Calculated properties

* C54 TiSi2 (131) twin boundary with Al substituting for Si, 1.37 at./nm² of solute, a < b < c: RPBE (remark: not checked against measurements) segregation energy relative to the equivalent site in bulk TiSi2 (negative if bound), most stable site -0.21 eV